Calculated properties

PBEsol predicts that the band of the rock of SiH2 bonded to Ge and Si (mixed with the rock of SiH3 bonded to Si; one mode per cell) at the reacting site after the step Si2H6(g) → Si2H5* + H* (at neighbouring atoms of two dimers in one row (bare Ge and bare Ge)) on clean Ge(001)-(2×1) surface (2.6 nm² supercell) (remark: not checked against measurements; the product may have lower forms) has an infrared band strength per cell for out-of-plane polarisation of 0.1 km/mol.

r2SCAN gives diffusion of interstitial phosphorus in rutile germanium dioxide (path: the lowest for long-range travel, charge +3) (remark: not checked against measurements) a minimum eigenvalue of ΔP_ij = P_ij(saddle) − ⟨P_ij(ground state)⟩, averaged over orientations, P being the elastic dipole tensor (positive for expansion) of -12.2 eV, an intermediate principal value of the saddle-point elastic dipole tensor relative to the orientation-averaged ground state (positive = expansive) of 1.8 eV and a largest eigenvalue of ΔP_ij = P_ij(saddle) − ⟨P_ij(ground state)⟩ averaged over orientations (positive for lattice expansion) of 10.2 eV.

r2SCAN+rVV10 gives the reaction O-H* + HfCp(NMe2)3 → O-Hf(NMe2)3* + CpH (HfCp(NMe2)3 = (cyclopentadienyl)tris(dimethylamido)hafnium) on β-Si3N4(0001) with 6.0 OH and 6.0 NH per nm² (1.50 nm² cell) (remark: not checked against measurements; the gaseous product is hardly bound there; the slab has a lower form) an energy of the adsorbed products relative to the separated reactants of -0.21 eV.

r2SCAN+rVV10 gives a free-standing (210) film of 12 cation layers cut from antipolar orthorhombic (Pbca) Hf0.5Zr0.5O2 (indexed on a 10.0 × 5.2 × 5.1 Å cell, Hf and Zr in alternate planes, bare) (remark: not checked against measurements) a vertical distance from cation layer 1 to cation layer 2, counted from the face where the vacuum level is higher of 1.285 Å, a vertical distance from cation layer 2 to cation layer 3, counted from the face where the vacuum level is higher of 2.230 Å, a vertical distance from cation layer 3 to cation layer 4, counted from the face where the vacuum level is higher of 1.489 Å, a vertical distance from cation layer 4 to cation layer 5, counted from the face where the vacuum level is higher of 2.093 Å, a vertical distance from cation layer 5 to cation layer 6, counted from the face where the vacuum level is higher of 1.545 Å and a vertical distance from cation layer 6 to cation layer 7, counted from the face where the vacuum level is higher of 2.073 Å.

r2SCAN molecular dynamics gives one impact of a neutral 5 eV H atom on Si(100)-(2×1), with one Br on each dimer atom (incident along the normal, aimed at a point 0.1 Å from the highest Si atom, on a line that passes 0.77 Å from Br 2.1 Å above the top and 0.10 Å from Si at the top, slab at 0 K, depths below the host's highest atom, negative above it) (remark: one trajectory, not a mean) a projectile depth after 13.3 fs of -2.31 Å, a projectile depth after 15.5 fs of -2.13 Å, a projectile depth after 16.2 fs of -2.08 Å, a projectile depth after 41.7 fs of 0.51 Å, a projectile depth after 74.4 fs of 2.73 Å and a projectile depth after 108.9 fs of -0.46 Å.

ωB97M-V//ωB97X-D3(BJ) gives the gas-phase abstraction Ru(C6H6)(chd) + CH3 → Ru(cyclo[CH2CHCHCHCHCH])(C6H6) + CH4 (chd: 1,3-cyclohexadiene) (remark: this method missed its lab check on activation energies) a doublet TS enthalpy relative to isolated reactants (T = 298 K) of 33.1 kJ mol⁻¹.

r2SCAN+rVV10 predicts that aniline adsorbed on α-quartz SiO2(0001) with 9.7 geminal silanols per nm² (coverage 0.70 × 10¹⁴ cm⁻², molecular state) has a distortion energy of the surface on adsorption of 0.32 eV, an E(adsorbate in adsorbed geometry) − E(relaxed free adsorbate) of 0.05 eV, an interaction energy (E_int) of the distorted fragments, adsorbate and surface of -1.04 eV and a nonlocal dispersion contribution to the adsorption energy of -0.27 eV.

PBEsol gives the point defect F_As in cubic boron arsenide (uncharged defect, fluorine relaxed away from the ideal site) (remark: from a small supercell, whose images affect the defect strongly) an on-site IFC of F (softest axis) of 2.7 eV/Å², an on-site force constant of F along the intermediate principal axis of 2.7 eV/Å² and a F self-force constant along the stiffest principal axis of 22.1 eV/Å².

RPBE + transition-state theory with r2SCAN vibrations gives the point defect Auᵢ in intermetallic AuAl (P2₁/m) (beta = 92°) (remark: the same calculation in r2SCAN missed its lab check on diffusion in compounds) a log₁₀(D_def/(cm² s⁻¹)) at 300 °C across (100) of -8.6.

r2SCAN gives an H atom (neighbours Zn at 1.78 Å (which has 4 O), Zn at 1.79 Å (3 O); nearest O at 2.38 and 2.42 Å) with the most spin in its sphere at interstitial H (charge 0; as H on metal; nearest metals Zn at 1.8 Å, Zn at 1.8 Å, Ga at 3.1 Å, In at 3.1 Å and Zn at 3.2 Å) in amorphous indium gallium zinc oxide with an atomic ratio of In:Ga:Zn = 1:1:4 (remark: a learned potential made the glass; the structure isn't a minimum in HSE06; this form is never the stable one in HSE06) an atomic s spin population ρ_s in the PAW sphere of 0.177 electrons.

ωB97M-V without VV10//ωB97X-D3(BJ) gives gaseous ReO2(OH) (name: hydroxodioxorhenium) (remark: not checked against measurements) an average static electronic dipole polarizability of 7.17 Å³.

rev-vdW-DF2//r2SCAN+rVV10 predicts that SiH2(NEt2)2 adsorbed on a free monolayer of MoS2, with one top S in 16 missing (coverage 0.72 × 10¹⁴ cm⁻², molecular state) (remark: not checked against measurements; the gap nearly closes, so it's sensitive to the cell and method) has an adsorption energy E_ads (negative = exothermic) of -0.74 eV.

r2SCAN+rVV10 gives an NbOI2-type monolayer of NbOBr2 (at +4% strain along the metal-oxygen chain axis with the other axis held, relaxed from a polar start) (remark: not checked against measurements) a shortest niobium–oxygen distance for 6-coordinate niobium of 1.78 Å, a largest Nb–O interatomic distance for Nb with 6 neighbours of 2.25 Å, a shortest niobium–bromine distance for 6-coordinate niobium of 2.59 Å and a largest Nb–Br interatomic distance for Nb with 6 neighbours of 2.68 Å.

HSE06 on r2SCAN geometries gives a single interstitial Mg atom in a-MgAl₂O₄ (defect charge 0, energetically preferred site of each cell, arithmetic mean over cells) (remark: not checked against measurements; a learned potential made the glass; charge or spin leaves the guest in some cells) an E_sol (ref. free Mg atom) of -0.31 eV.

transition-state theory on rev-vdW-DF2//r2SCAN+rVV10 gives the reaction SiH2Cl* + H* → SiH2* + HCl(g) (elimination from an adsorbed fragment; the group's Cl leaves with the other site's H) at an atom of a step's edge and the lower terrace's nearest (C-SiH2Cl and Si-H) on 4H-polytype SiC, (0001) surface with bilayer steps, remaining dangling bonds terminated by H (surface cell area 2.62 nm²) (remark: not checked against measurements; the reference surface relaxed to a lower form) a log10(k/s⁻¹) at 1100 °C of 5.8, a log10(k/s⁻¹) at 1350 °C of 7.0 and a log10(k/s⁻¹) at 1600 °C of 7.9.

r2SCAN+rVV10//rev-vdW-DF2 predicts that the reaction NH3* + Cl* → NH2* + HCl* on Al/Rh-terminated RhAl(110) (remark: not checked against measurements) has an energy of reaction with all species adsorbed separately of 1.60 eV.

scalar-relativistic r2SCAN predicts that an isolated pair of neutral He and Mo atoms (lowest electronic state found, relative to the separate atoms) (remark: not checked against measurements) has an interaction energy ΔE_int at 1.3 Å of 6.193 eV, an interaction energy ΔE_int at 1.4 Å of 4.353 eV, an interaction energy ΔE_int at 1.5 Å of 2.990 eV, an interaction energy ΔE_int at 1.6 Å of 2.093 eV, an interaction energy ΔE_int at 1.8 Å of 1.096 eV and an interaction energy ΔE_int at 2 Å of 0.626 eV.

PBEsol (partly with r2SCAN force constants) + T-matrix gives the point defect Ti_C in diamond (carbon) (charge-neutral) (remark: not checked against measurements; from a small supercell, whose images affect the defect strongly) a resonance frequency for phonon scattering of 7.7 THz.

RPBE//rev-vdW-DF2 predicts that Cu(vtms) adsorbed on Cu(111) (vtms: vinyltrimethylsilane, SiC5H12) (remark: the same calculation in rev-vdW-DF2 missed its lab check) has a ΔE_form (ref. Cu(s), CH₄(g), SiH₄(g), H₂(g)) of 3.86 eV.

B2GP-PLYP-D3(BJ)//ωB97X-D3(BJ) gives the gas-phase ion-pair formation e⁻ + Fe(dmbd)(CO)2 → Fe(dmbd)(CO)⁻ + CO⁺ + e⁻ (dmbd: 2,3-dimethylbutadiene) (remark: not checked against measurements; a ground state's spin is unsure; spin-contaminated) a thermochemical threshold at 0 K of 15.06 eV.

r2SCAN + SOC + Boltzmann transport with a constant relaxation time gives Ni5Sb2 (C2/m) (r2SCAN structure, axes b < c < a) (remark: the same calculation in r2SCAN missed its lab check on Hall coefficients for a constant mean free path; the mean Hall coefficient's sign depends on the scattering that is assumed) a directionally averaged low-field Hall coefficient R_0 at T = 295 K of 0.476 ×10⁻¹⁰ m³/C.

r2SCAN+rVV10//rev-vdW-DF2 gives TaCl(ads) + H(ads) → Ta(ads) + HCl(ads) on Si-terminated TaSi₂(101̄2) (remark: this method puts whole depositions too far uphill) an energy of reaction with all species adsorbed separately of 2.98 eV.

r2SCAN + SOC + Boltzmann transport with a constant mean free path predicts that 1T'-molybdenum ditelluride (crystal structure from r2SCAN, cell edges b, a, c in order of increasing length) (remark: the same calculation in r2SCAN missed its lab check; without dispersion, so weakly bound layers or chains may lie too far apart; its Fermi surface is small, so slight doping could change this greatly; so anisotropic that a polycrystal's value can lie far from the mean) has a 295 K Hall concentration (unsigned, from the mean Hall coefficient) of 0.128 ×10²² cm⁻³ and a ratio of Hall mobility to mean free path (in nm) at 295 K of 2.87 cm²/Vs.

r2SCAN-D4//ωB97X-D3(BJ) predicts that the gas-phase dissociative ionization e⁻ + Hhfac → CF3C(OH)CC(O)CF3 + H⁺ + 2 e⁻ (parent molecule: hexafluoroacetylacetone (enol)) has a thermochemical threshold at 0 K of 18.45 eV.